Q: What does MEAM (force field) give for a (10-10) slab of omega-phase Ti (18.5 Å film)?
A: The surface energy per unit area is 2.77 J m-2.
Measurements on Ti (phase not stated) find a mean surface energy of 1.7 J/m² (high temperature, printed temperature unit doubtful).

Q: What does PBE+D3 give for hexagonal La2O3?
A: The theoretical largest gap near E_F is 3.847 eV and the theoretical ε(lowest unoccupied) − ε(highest occupied) is 3.847 eV.
In the lab, La2O3 (P-3m1) shows a band gap of 5.4 eV.

Task: estimate the DFT (PBEsol) result for In2AlP3 (space group #156).
Answer: theoretical largest gap near E_F 1.167 eV and theoretical ε(lowest unoccupied) − ε(highest occupied) 1.167 eV

Task: estimate the MACE-MPA-0 (machine-learned potential) result for KRb3SeS4 (space group R3m).
Answer: compression modulus 13 GPa